Relaxed structures from a DFT study of C on Ga's site at the As core of the Lomer edge dislocation in GaAs (F-43m)

They can include metastable forms and reference structures, such as a clean host or a free molecule. Learned potentials proposed many of the starting structures, and made any amorphous part.

The defect in the dipole's cell (As280CGa279, charge +1), relaxed in r2SCAN:
560
Lattice="19.9079 -20.1493 -2.0116 19.9108 20.1493 1.9971 0 0 16.0337" pbc="T T T"
As 22.007 -16.496 -0.053
Ga 20.45 -12.204 -0.079
Ga 19.946 -17.985 -0.019
As 18.106 -16.454 -0.049
Ga 24.444 -12.285 -0.002
Ga 16.535 -12.141 0.005
Ga 12.625 -11.977 -0.002
As 26.514 -10.886 -0.01
As 18.524 -10.756 0.007
As 22.466 -10.81 0.004
As 10.613 -10.67 -0.004
As 14.634 -10.678 -0.003
Ga 8.634 -6.674 -0.006
Ga 12.605 -6.681 -0.009
Ga 16.526 -6.603 -0.028
Ga 20.364 -6.47 0.001
Ga 24.352 -6.502 -0.028
Ga 28.458 -6.387 -0.015
Ga 32.577 -6.382 -0.013
As 10.621 -5.367 -0.008
As 14.527 -5.254 -0.019
As 6.729 -5.218 -0.004
As 18.354 -5.043 -0.011
As 22.316 -5.033 -0.012
As 26.337 -5.001 -0.022
As 34.69 -4.977 -0.012
As 30.517 -4.861 -0.013
Ga 9.406 -1.241 -0.005
Ga 11.841 -1.247 -0.006
Ga 5.557 -0.815 0.001
Ga 15.681 -0.825 -0.007
Ga 1.54 -0.74 -0.002
Ga 19.692 -0.743 -0.007
Ga 23.726 -0.7 -0.01
Ga 37.32 -0.7 -0.014
Ga 27.814 -0.626 -0.012
Ga 33.227 -0.624 -0.011
As 20.332 -13.656 1.946
As 19.551 -19.383 1.99
Ga 18.301 -15.083 1.986
Ga 22.257 -15.127 1.988
As 24.351 -13.737 1.997
As 16.474 -13.521 2.002
Ga 18.532 -9.355 2.01
Ga 22.456 -9.358 2.007
Ga 26.504 -9.397 1.995
Ga 10.61 -9.327 2.001
Ga 14.622 -9.333 2.001
As 8.602 -8.01 2.002
As 12.622 -8.016 1.999
As 16.578 -7.939 1.999
As 20.471 -7.899 2
As 24.466 -7.934 1.995
As 28.512 -7.879 1.993
Ga 10.618 -4.035 1.997
Ga 6.845 -3.857 2.001
Ga 14.399 -3.882 1.988
Ga 18.159 -3.628 1.996
Ga 22.13 -3.598 1.994
Ga 26.209 -3.535 1.986
Ga 34.828 -3.521 1.992
Ga 30.517 -3.366 1.992
As 8.797 -2.513 1.998
As 12.45 -2.529 1.993
As 5.121 -2.204 2.004
As 16.111 -2.221 1.996
As 20.048 -2.154 1.994
As 24.057 -2.121 1.993
As 36.991 -2.115 1.991
As 28.213 -2.034 1.99
As 32.826 -2.025 1.993
Ga 8.189 1.909 2.002
Ga 13.055 1.903 1.999
Ga 4.032 2.145 1.976
Ga 17.181 2.095 1.997
Ga 21.192 2.145 1.996
Ga 25.128 2.205 1.995
Ga 35.943 2.233 1.972
Ga 28.791 2.68 1.993
Ga 32.257 2.676 1.993
As 10.617 3.105 2
As 6.24 3.47 2.002
As 14.993 3.464 1.999
As 19.098 3.582 1.997
As 23.068 3.636 1.996
As 26.77 3.932 1.994
As 34.278 3.933 1.996
As 30.527 4.276 1.992
Ga 8.605 7.715 2.003
Ga 12.635 7.717 2
Ga 16.711 7.866 1.998
Ga 20.703 7.901 1.997
Ga 24.596 8.01 1.995
Ga 28.508 8.172 1.994
As 10.617 9.241 2
As 14.63 9.265 1.999
As 18.689 9.338 1.998
As 22.61 9.399 1.996
As 26.502 9.474 1.995
Ga 24.646 13.589 1.994
Ga 16.764 13.68 1.998
Ga 20.775 13.676 1.997
As 18.823 15.124 1.998
As 22.788 15.117 1.996
Ga 19.949 -17.992 4.001
As 18.081 -16.493 4.001
As 22.038 -16.544 4
Ga 24.44 -12.282 3.999
Ga 20.439 -12.242 4
Ga 16.536 -12.141 4.002
Ga 12.623 -11.976 4.003
As 26.516 -10.886 3.998
As 18.527 -10.759 4.002
As 22.456 -10.816 3.999
As 10.61 -10.671 4.004
As 14.632 -10.679 4.003
Ga 8.627 -6.668 4.008
Ga 12.596 -6.675 4.004
Ga 16.498 -6.564 4.003
Ga 20.368 -6.47 4
Ga 24.378 -6.467 3.999
Ga 28.468 -6.381 3.998
Ga 32.583 -6.379 3.997
As 10.614 -5.362 4.005
As 6.723 -5.211 4.009
As 14.504 -5.229 4.004
As 18.355 -5.039 4.001
As 22.32 -5.028 4
As 26.356 -4.98 3.998
As 34.694 -4.974 3.997
As 30.524 -4.856 3.998
Ga 11.846 -1.256 4.004
Ga 9.408 -1.243 4.003
Ga 5.546 -0.793 3.997
Ga 15.68 -0.829 4.002
Ga 1.538 -0.724 4.002
Ga 19.692 -0.747 4.001
Ga 23.727 -0.702 3.999
Ga 37.323 -0.69 3.992
Ga 27.811 -0.632 3.998
Ga 33.238 -0.616 3.993
As 7.759 0.53 4.005
As 13.485 0.521 4.003
As 3.664 0.734 3.991
As 17.555 0.689 4.001
As 21.586 0.741 4
As 25.621 0.814 4
As 35.443 0.839 3.984
As 29.279 1.336 3.997
As 31.768 1.341 3.997
Ga 10.622 4.63 4.005
Ga 6.41 4.911 4.006
Ga 14.834 4.908 4.003
Ga 18.885 5.007 4.001
Ga 22.85 5.053 4
Ga 26.677 5.305 3.998
Ga 34.367 5.307 3.999
Ga 30.522 5.575 3.997
As 8.586 6.212 4.006
As 12.654 6.212 4.004
As 16.796 6.411 4.002
As 20.813 6.477 4.001
As 24.664 6.631 3.999
As 28.514 6.837 3.998
As 32.531 6.837 3.998
Ga 10.619 10.745 4.005
Ga 14.644 10.755 4.004
Ga 18.689 10.784 4.003
Ga 22.612 10.793 4
Ga 26.513 10.82 3.999
As 16.679 12.221 4.004
As 24.563 12.223 4
As 12.63 12.273 4.004
As 20.671 12.254 4.002
Ga 22.982 16.531 4
Ga 19.012 16.556 4.002
As 21.093 18.009 4.001
As 19.551 -19.383 6.012
Ga 18.301 -15.083 6.016
Ga 22.257 -15.127 6.012
As 24.351 -13.737 6.001
As 16.474 -13.521 6.003
Ga 18.532 -9.355 5.994
Ga 22.456 -9.359 5.991
Ga 26.504 -9.397 6.001
Ga 10.611 -9.329 6.008
Ga 14.623 -9.333 6.005
As 8.603 -8.013 6.01
As 12.622 -8.017 6.008
As 16.578 -7.939 6.007
As 20.471 -7.899 6.002
As 24.465 -7.934 6.002
As 28.512 -7.879 6.002
Ga 10.617 -4.034 6.011
Ga 14.398 -3.881 6.02
Ga 6.837 -3.841 6.01
Ga 18.158 -3.628 6.007
Ga 22.13 -3.598 6.005
Ga 26.21 -3.534 6.01
Ga 34.831 -3.517 6.001
Ga 30.52 -3.362 6.004
As 8.796 -2.51 6.01
As 12.449 -2.527 6.016
As 5.112 -2.179 6.011
As 16.11 -2.22 6.009
As 20.048 -2.153 6.007
As 24.057 -2.121 6.006
As 36.992 -2.107 5.999
As 28.214 -2.033 6.007
As 32.832 -2.018 6.001
Ga 8.19 1.912 6.01
Ga 13.055 1.904 6.006
Ga 4.05 2.116 6.011
Ga 17.181 2.095 6.004
Ga 21.191 2.144 6.004
Ga 25.127 2.204 6.004
Ga 35.932 2.216 5.998
Ga 28.79 2.677 6.001
Ga 32.257 2.68 6
As 10.62 3.105 6.008
As 6.243 3.47 6.01
As 14.994 3.464 6.006
As 19.098 3.582 6.005
As 23.067 3.636 6.004
As 26.769 3.931 6.002
As 34.28 3.932 6
As 30.523 4.275 6.001
Ga 8.607 7.716 6.009
Ga 12.638 7.716 6.008
Ga 16.712 7.865 6.007
Ga 20.703 7.901 6.005
Ga 24.595 8.009 6.003
Ga 28.507 8.171 6.002
As 10.62 9.241 6.009
As 14.632 9.265 6.008
As 18.689 9.338 6.006
As 22.609 9.398 6.004
As 26.501 9.473 6.003
Ga 24.643 13.593 6.004
Ga 16.766 13.682 6.008
Ga 20.775 13.679 6.007
As 18.824 15.128 6.008
As 22.785 15.123 6.007
As 20.332 -13.656 6.054
Ga 19.946 -17.985 8.021
Ga 24.444 -12.285 8
Ga 16.535 -12.142 8
Ga 12.626 -11.978 8.008
As 26.514 -10.887 8.006
As 18.524 -10.756 7.997
As 22.466 -10.81 7.995
As 10.613 -10.672 8.012
As 14.634 -10.678 8.009
Ga 8.632 -6.671 8.013
Ga 12.604 -6.681 8.015
Ga 16.525 -6.603 8.034
Ga 20.364 -6.47 8
Ga 24.352 -6.502 8.025
Ga 28.458 -6.386 8.009
Ga 32.578 -6.381 8.006
As 10.621 -5.367 8.015
As 14.527 -5.254 8.027
As 6.727 -5.214 8.009
As 18.353 -5.043 8.013
As 22.316 -5.032 8.012
As 26.337 -5.001 8.018
As 34.691 -4.975 8.004
As 30.518 -4.86 8.007
Ga 9.403 -1.237 8.014
Ga 11.839 -1.244 8.014
Ga 5.544 -0.792 8.025
Ga 15.681 -0.825 8.011
Ga 1.537 -0.723 8.021
Ga 19.692 -0.743 8.009
Ga 23.726 -0.699 8.009
Ga 37.323 -0.69 8.006
Ga 27.814 -0.625 8.008
Ga 33.238 -0.615 8.008
As 7.754 0.534 8.015
As 13.485 0.525 8.012
As 3.662 0.735 8.033
As 17.556 0.692 8.01
As 21.586 0.744 8.009
As 25.621 0.816 8.009
As 35.444 0.84 8.013
As 29.28 1.341 8.007
As 31.768 1.343 8.004
Ga 10.622 4.631 8.013
Ga 6.41 4.911 8.014
Ga 14.834 4.907 8.011
Ga 18.885 5.007 8.009
Ga 22.85 5.053 8.008
Ga 26.677 5.305 8.006
Ga 34.366 5.307 8.001
Ga 30.522 5.575 8.005
As 8.586 6.212 8.013
As 12.654 6.212 8.012
As 16.796 6.411 8.011
As 20.813 6.477 8.009
As 24.664 6.631 8.007
As 28.514 6.837 8.006
As 32.531 6.837 8.003
Ga 10.619 10.745 8.013
Ga 14.644 10.755 8.012
Ga 18.689 10.784 8.011
Ga 22.612 10.792 8.008
Ga 26.512 10.819 8.007
As 16.679 12.221 8.011
As 24.563 12.222 8.007
As 12.63 12.273 8.013
As 20.671 12.254 8.009
Ga 22.981 16.542 8.009
Ga 19.013 16.563 8.01
As 21.091 18.023 8.009
As 18.106 -16.454 8.05
As 22.007 -16.495 8.054
Ga 20.449 -12.204 8.08
As 19.552 -19.402 10.013
As 24.359 -13.745 10.002
As 16.462 -13.518 10.005
Ga 18.597 -9.43 10.028
Ga 22.376 -9.426 10.02
Ga 26.478 -9.406 10.016
Ga 30.513 -9.407 10.011
Ga 10.62 -9.333 10.019
Ga 14.637 -9.343 10.018
As 8.61 -8.015 10.018
As 12.635 -8.025 10.02
As 16.624 -7.995 10.049
As 24.415 -7.988 10.042
As 20.464 -7.893 10.012
As 28.493 -7.887 10.013
Ga 10.618 -4.032 10.017
Ga 6.845 -3.856 10.015
Ga 14.395 -3.875 10.018
Ga 18.161 -3.624 10.014
Ga 22.127 -3.596 10.013
Ga 26.211 -3.53 10.013
Ga 34.828 -3.521 10.009
Ga 30.516 -3.365 10.01
As 8.796 -2.512 10.017
As 12.447 -2.522 10.017
As 5.12 -2.204 10.017
As 16.111 -2.218 10.015
As 20.048 -2.149 10.014
As 24.056 -2.121 10.013
As 36.991 -2.115 10.006
As 28.214 -2.032 10.012
As 32.826 -2.024 10.007
Ga 8.187 1.91 10.019
Ga 13.055 1.906 10.016
Ga 4.031 2.145 10.048
Ga 17.181 2.097 10.014
Ga 21.192 2.146 10.013
Ga 25.129 2.206 10.013
Ga 35.943 2.234 10.025
Ga 28.792 2.682 10.011
Ga 32.258 2.677 10.008
As 10.617 3.106 10.017
As 6.24 3.471 10.019
As 14.994 3.466 10.016
As 19.098 3.584 10.014
As 23.068 3.637 10.013
As 26.77 3.933 10.011
As 34.279 3.934 10.005
As 30.528 4.278 10.011
Ga 8.605 7.715 10.016
Ga 12.635 7.716 10.016
Ga 16.711 7.865 10.015
Ga 20.703 7.901 10.013
Ga 24.596 8.009 10.011
Ga 28.509 8.172 10.01
As 10.617 9.241 10.017
As 14.63 9.265 10.016
As 18.689 9.337 10.015
As 22.61 9.398 10.012
As 26.502 9.473 10.011
Ga 24.645 13.592 10.01
Ga 16.764 13.682 10.016
Ga 20.775 13.679 10.013
As 18.824 15.128 10.013
As 22.787 15.122 10.01
Ga 22.25 -15.074 10.089
Ga 18.311 -15.032 10.087
As 20.359 -13.467 10.289
Ga 19.947 -18.011 12.018
As 22.048 -16.578 12.017
As 18.072 -16.516 12.017
Ga 24.339 -12.337 12.016
Ga 16.62 -12.185 12.019
C 20.418 -12.233 12.017
Ga 12.681 -11.98 12.02
As 18.778 -10.961 12.019
As 22.166 -11.013 12.016
As 26.425 -10.898 12.015
As 10.649 -10.679 12.02
As 14.717 -10.689 12.019
Ga 8.632 -6.672 12.021
Ga 12.601 -6.678 12.02
Ga 16.51 -6.583 12.02
Ga 20.363 -6.469 12.017
Ga 24.362 -6.486 12.015
Ga 28.459 -6.386 12.014
Ga 32.577 -6.382 12.013
As 10.619 -5.365 12.02
As 6.728 -5.218 12.02
As 14.516 -5.241 12.02
As 18.352 -5.04 12.018
As 22.316 -5.03 12.017
As 26.343 -4.992 12.015
As 34.69 -4.977 12.012
As 30.517 -4.861 12.013
Ga 9.406 -1.24 12.02
Ga 11.841 -1.246 12.021
Ga 5.557 -0.815 12.02
Ga 15.681 -0.825 12.019
Ga 1.54 -0.74 12.026
Ga 19.692 -0.742 12.018
Ga 23.726 -0.699 12.016
Ga 37.32 -0.7 12.012
Ga 27.813 -0.626 12.015
Ga 33.227 -0.624 12.012
As 7.757 0.529 12.022
As 13.485 0.524 12.019
As 3.676 0.701 12.024
As 17.556 0.693 12.018
As 21.586 0.744 12.017
As 25.621 0.816 12.017
As 35.431 0.821 12.009
As 29.279 1.341 12.015
As 31.766 1.34 12.013
Ga 10.622 4.63 12.022
Ga 6.419 4.9 12.023
Ga 14.832 4.909 12.02
Ga 18.885 5.009 12.019
Ga 22.851 5.054 12.018
Ga 26.679 5.307 12.016
Ga 34.36 5.296 12.01
Ga 30.526 5.578 12.016
As 8.581 6.212 12.021
As 12.65 6.212 12.02
As 16.794 6.412 12.019
As 20.814 6.477 12.018
As 24.665 6.632 12.016
As 28.518 6.838 12.015
As 32.538 6.839 12.012
Ga 14.637 10.754 12.02
Ga 18.687 10.783 12.019
Ga 22.613 10.793 12.016
Ga 26.517 10.818 12.016
As 16.675 12.22 12.019
As 24.566 12.221 12.014
As 12.621 12.27 12.021
As 20.671 12.253 12.017
Ga 22.982 16.531 12.016
Ga 19.012 16.556 12.018
As 21.093 18.009 12.016
As 20.359 -13.467 13.746
Ga 22.25 -15.074 13.944
Ga 18.31 -15.032 13.949
As 19.553 -19.402 14.023
As 24.359 -13.745 14.03
As 16.462 -13.518 14.034
Ga 18.598 -9.429 14.01
Ga 22.376 -9.426 14.012
Ga 26.479 -9.406 14.014
Ga 30.513 -9.407 14.017
Ga 10.621 -9.334 14.022
Ga 14.638 -9.343 14.021
As 8.611 -8.017 14.024
As 12.636 -8.025 14.02
As 16.625 -7.995 13.99
As 24.415 -7.988 13.988
As 20.464 -7.893 14.023
As 28.493 -7.887 14.015
Ga 10.618 -4.033 14.024
Ga 6.845 -3.857 14.025
Ga 14.395 -3.876 14.023
Ga 18.161 -3.625 14.022
Ga 22.127 -3.596 14.02
Ga 26.211 -3.53 14.017
Ga 34.826 -3.523 14.017
Ga 30.516 -3.366 14.018
As 8.796 -2.512 14.024
As 12.448 -2.523 14.024
As 5.121 -2.204 14.027
As 16.111 -2.219 14.022
As 20.048 -2.15 14.021
As 24.056 -2.121 14.019
As 36.99 -2.118 14.015
As 28.214 -2.032 14.018
As 32.824 -2.026 14.017
Ga 8.196 1.906 14.027
Ga 13.057 1.905 14.024
Ga 4.068 2.092 14.029
Ga 17.182 2.097 14.022
Ga 21.192 2.146 14.021
Ga 25.127 2.205 14.021
Ga 35.911 2.2 14.015
Ga 28.789 2.681 14.019
Ga 32.253 2.677 14.018
As 10.62 3.104 14.025
As 6.248 3.463 14.027
As 14.994 3.465 14.024
As 19.098 3.584 14.023
As 23.068 3.637 14.022
As 26.768 3.933 14.019
As 34.277 3.931 14.017
As 30.524 4.277 14.018
Ga 8.557 7.71 14.026
Ga 12.617 7.715 14.025
Ga 16.705 7.865 14.023
Ga 20.704 7.902 14.022
Ga 24.604 8.01 14.02
Ga 28.53 8.173 14.019
As 10.583 9.238 14.025
As 14.618 9.264 14.024
As 18.686 9.337 14.023
As 22.614 9.398 14.02
As 26.516 9.471 14.019
Ga 24.645 13.59 14.019
Ga 16.763 13.68 14.024
Ga 20.775 13.676 14.022
As 18.823 15.124 14.022
As 22.787 15.117 14.02
As 7.757 0.529 16.031
As 13.485 0.524 16.028
As 3.676 0.701 16.033
As 17.556 0.692 16.026
As 21.586 0.744 16.025
As 25.621 0.815 16.024
As 35.431 0.821 16.022
As 29.279 1.341 16.022
As 31.766 1.34 16.022
Ga 10.622 4.63 16.029
Ga 6.419 4.899 16.031
Ga 14.832 4.908 16.028
Ga 18.885 5.008 16.027
Ga 22.851 5.054 16.026
Ga 26.679 5.307 16.023
Ga 34.359 5.296 16.024
Ga 30.525 5.578 16.021
As 8.581 6.212 16.031
As 12.65 6.212 16.029
As 16.794 6.412 16.028
As 20.814 6.477 16.026
As 24.665 6.632 16.024
As 28.517 6.839 16.023
As 32.537 6.84 16.023
Ga 14.637 10.754 16.028
Ga 18.687 10.783 16.027
Ga 22.613 10.792 16.024
Ga 26.517 10.818 16.023
As 16.675 12.219 16.028
As 24.566 12.22 16.023
As 12.621 12.27 16.028
As 20.671 12.252 16.026
Ga 22.984 16.528 16.025
Ga 19.011 16.553 16.027
As 21.093 18.004 16.026
